{"compound": "CsRb3K4Br8", "space_group": "R-3m", "method": "r2SCAN+rVV10", "atomic volume [Å3/atom]": 38.3}
{"compound": "vanadium(IV) oxyfluoride", "space_group": "P2", "method": "r2SCAN+U", "occupation n_3d per V atom": 2.9, "centre of gravity of the occupied V 3d states with respect to the top of the valence band [eV]": -3.25, "occupation n_2p per O atom": 4.6, "centre of gravity of the occupied O 2p states with respect to the top of the valence band [eV]": -3.18, "occupation n_2p per F atom": 5.6, "centre of gravity of the occupied F 2p states with respect to the top of the valence band [eV]": -4.68}